Calculated properties

Crystal & Space group & Method & Density of states within about 0.2 eV of the Fermi energy [states/eV per atom] \\
\hline
NiPtZr$_{2}$ & P2$_{1}$/m, No. 11 & v2-sregTM & 0.585 \\